Simulation summary

- RhNb₃ [Fm-3m, No. 225]: rSCAN enthalpy of formation -0.24 eV atom⁻¹
- Ti₂CN [I4₁/amd, No. 141]: rVV10 V/N 10.1 Å³/atom
- Ca₂K₂SbAs [P4mm, No. 99]: r2SCAN enthalpy of formation -1.00 eV atom⁻¹
- MoCaPb₂O₆ [C2/m, No. 12]: r2SCAN enthalpy of formation -2.06 eV atom⁻¹
- NbIrSn [F-43m]: PBEsol (remark: doubtful) one-third of the trace of the high-frequency dielectric tensor 22.20, n_avg (long-wavelength limit, mean over directions) 4.712
- ZrNbCGe [P-6m2, No. 187]: r2SCAN e-ph resistivity at room temperature (I ∥ ab) 47.26 μΩ·cm, ρph(300 K) along c 90.92 μΩ·cm, electron-phonon coupling strength λ 1.348, electronic mean free path at room temperature 2.981 nm
- VTaAsP [Imm2, No. 44]: HSE06 (remark: doubtful: it includes the strain energy of another functional's geometry) enthalpy of formation -0.83 eV atom⁻¹
- Ga₂Te₂BrI [Cm, No. 8]: HSE06+D3 calculated direct band gap 1.835 eV